First-principles data

At the B1WC level, Au4Sn3GeAs4 (P1, no. 1) (remark: doubtful: it includes the strain energy of another functional's geometry) shows a ΔH_mix relative to AuSnAs (C2) and AuGeAs (C2) of 7.362 meV/atom.